Pb2(CO3)F2 (Pbcn); DFT-r2SCAN; band gap pressure coefficient 3.3 meV/GPa; calculated band-gap deformation potential dE_g/d ln V -0.18 eV; calculated change in the smallest direct energy gap per unit volumetric strain -1.02 eV; bulk modulus 53.6 GPa
SrPd6Pt6 (Immm); DFT-r2SCAN; resistivity–mean free path product along the worst axis 13.2 ×10⁻¹⁶ Ω m²
Na3BiO3 (I-43m); DFT-r2SCAN; V_zz at the Na nucleus 1.15 ×10²¹ V/m²; asymmetry parameter of the electric field gradient at Na 0.35; unsigned quadrupole coupling constant (QCC) of Na 2.88 MHz; frequency of the uppermost Na NQR line 1.47 MHz; V_zz at the Bi nucleus -45.0 ×10²¹ V/m²; asymmetry parameter of the electric field gradient at Bi 0.00
C16H32CuN14O6 (P-1); r²SCAN+rVV10; density-of-states mass of conduction electrons 13 m_0; conduction-band effective DOS at 300 K 1.2e+21 cm^-3; energy offset of the next same-spin conduction band 0.69 eV; energy of the opposite-spin conduction band minimum above the CBM 0.71 eV; effective hole mass for density of states calculations 14 m_0; valence band effective density of states N_v at 300 K 1.3e+21 cm^-3